Calculations on ordered MoSe0.75Te1.25 [P3m1, no. 156] with rev-vdW-DF2 (remark: doubtful) yield a hole eff. mass (directional harmonic avg.) of 1.994 m_e.
Calculations on ordered Mg0.5Cd0.25Zn0.25O [P4/mmm, no. 123] with r2SCAN (remark: doubtful) yield a hole eff. mass (directional harmonic avg.) of 0.676 m_e.